| formula | space group | system | method | remark | result |
|---|---|---|---|---|---|
| GaAlSb2 | R3m | +1.12% shear strain between [1-100] and [11-20] | CHGNet 0.3.0+D3(BJ) (machine-learned potential) | - | energy relative to the unstrained cell 0.114 meV/atom; shear stress 0.057 GPa |
| Ge2STe | Pm | +1.6% biaxial strain in the (100) plane | PBE | doubtful | energy relative to the unstrained cell 1.815 meV/atom |
| Cs2SnBr2I4 | Imm2 | +0.8% uniaxial strain along [001] | PET-OMAD-S (machine-learned potential) | - | energy relative to the unstrained cell 0.108 meV/atom; uniaxial stress, positive in tension 0.105 GPa |
| h-boron nitride | P63/mmc | +1.5% biaxial strain in the (0001) plane, other dimensions held | LDA | - | energy relative to the unstrained cell 12.50 meV/atom; mean in-plane stress, positive in tension 16.24 GPa |
| Y5Si3C | P63/mcm | +1.2% uniaxial strain along [1-100] | MACE-MPA-0 (machine-learned potential) | - | energy relative to the unstrained cell 1.033 meV/atom; uniaxial stress, positive in tension 1.245 GPa |
| cubic perovskite barium titanium oxide | - | +3% biaxial strain in the (001) plane | rigid-ion Morse (force field) | - | energy relative to the unstrained cell 13.69 meV/atom; mean in-plane stress, positive in tension 5.479 GPa |
| Si3C2Ge | Cm | -1.6% biaxial strain in the (001) plane | PBEsol | doubtful | energy relative to the unstrained cell 6.039 meV/atom; mean in-plane stress, positive in tension -4.191 GPa |
| W3MoSe4Te4 | Pm | +3.6% shear strain between [001] and [010] | rVV10 | - | energy relative to the unstrained cell 1.438 meV/atom; shear stress 0.500 GPa |
| Hg2Zn5S6Se | R3m | -1.5% biaxial strain in the (0001) plane | MACE-MPA-0 (machine-learned potential) | - | energy relative to the unstrained cell 3.417 meV/atom; mean in-plane stress, positive in tension -1.659 GPa |
| Zr6CN5 | C2/m | +0.5% biaxial strain in the (010) plane | PET-MAD-S 1.6 (machine-learned potential) | - | energy relative to the unstrained cell 1.101 meV/atom; mean in-plane stress, positive in tension 2.678 GPa |
| GaAlPSb | I212121 | +5.4% shear strain between [100] and [001] | SevenNet-0+D3(BJ) (machine-learned potential) | - | energy relative to the unstrained cell 5.520 meV/atom; shear stress 1.350 GPa |
| CuAl2O2S2 | Imma | +1.5% uniaxial strain along [010] | SevenNet-l3i5 (machine-learned potential) | - | energy relative to the unstrained cell 0.723 meV/atom; uniaxial stress, positive in tension 1.188 GPa |